Computed values

Calculations on Li2Al2W3TeO16 (Cmm2) with r²SCAN yield a compression modulus of 178 GPa.
With HSE06, we obtain for trigonal CrGaMoO9V3 (P321, no. 150) a calculated smallest valence-to-conduction band separation at the same k-point of 2.12 eV and a ρ of 5.61 g cm⁻³.
Calculations on cubic Ga26N27Zn (F-43m, no. 216) with r²SCAN yield an atomic volume of 11.4 Å³ per atom.
With r²SCAN, we obtain for monoclinic CaAlSiN3 (CASN) (Cc, no. 9) a ρ of 3.25 g cm⁻³, an energy relative to competing phases of -17 meV/atom and a cohesive energy of 5.64 eV/atom. When CaAlSiN3 (Cmc21) is measured, the density is 3.26 g/cm³ (Eu2+-activated phosphor).